Calculated properties

WC predicts that a neutral Mg interstitial in Mg2Au [Pnma] (24-atom cell, Mg-rich) (remark: doubtful: it includes the strain energy of another functional's geometry) has an E_form of 1.52 eV.
PET-OMat-S (machine-learned potential) gives Pd substituting for Pt in ZrPtIn5 [P4/mmm] (1 in 4) an energy of substitution of 0.08 eV.